Q: What does r²SCAN+rVV10 give for a free-standing (111) slab of monoclinic (P21/c) ZrO₂ with 5 cation layers (peroxo groups on both surfaces from 4 additional O per 49 Å² on each) (remark: not checked against measurements)?
A: The mean cation–anion bond length in cation layer 1 (numbered from the surface, average of the two faces) is 2.152 Å, the mean cation–anion bond length in cation layer 2 (numbered from the surface, average of the two faces) is 2.138 Å and the mean cation–anion bond length in cation layer 3 (numbered from the surface, average of the two faces) is 2.140 Å.

Task: estimate the r²SCAN+rVV10 result for a free-standing (112) film of 8 cation layers cut from tetragonal (P42/nmc) HfO2 (indexed on a 3.6 × 3.6 × 5.2 Å cell, with 1 NH3 taken up on each face per 36 Å² cell) (remark: not checked against measurements; it may have no barrier to the lower form; only metastable).
Answer: mean cation–anion bond length in cation layer 1 (numbered from the surface, average of the two faces) 2.085 Å, mean cation–anion bond length in cation layer 2 (numbered from the surface, average of the two faces) 2.104 Å, mean cation–anion bond length in cation layer 3 (numbered from the surface, average of the two faces) 2.158 Å and mean cation–anion bond length in cation layer 4 (numbered from the surface, average of the two faces) 2.125 Å

Q: What does r²SCAN+rVV10 give for a free-standing (111) slab of polar orthorhombic (Pca21) Hf₀.₅Zr₀.₅O₂ with 5 cation layers (spontaneous polarization along c, Hf/Zr/Hf/Zr plane sequence, top and bottom surfaces each with 2 H₂O added per 45 Å²) (remark: not checked against measurements)?
A: The average bond length in cation layer 1 from the positive polar surface is 2.124 Å, the average bond length in cation layer 2 from the positive polar surface is 2.134 Å, the average bond length in cation layer 3 from the positive polar surface is 2.131 Å, the average bond length in cation layer 4 from the positive polar surface is 2.131 Å and the average bond length in cation layer 5 from the positive polar surface is 2.130 Å.